Computed values

Within r²SCAN+U+rVV10, C6H4CuN2O10 [C2/c] is found to have a VBM offset between the two spin channels of 0.01 eV and an energy of the other spin channel's band edge above the conduction band minimum of 0.04 eV. Within r²SCAN+rVV10, Li2CeAcSe4 [P2/m] is found to have a VBM offset between the two spin channels of 1.25 eV and an energy of the other spin channel's band edge above the conduction band minimum of 0.11 eV.